Simulation summary

Calculations on intermetallic Fe$_3$Co$_5$Pt$_2$ (P4/mmm) with DFT (PBE) yield a unit-cell edge length a of 2.799 Å and a lattice constant c of 15.71 Å.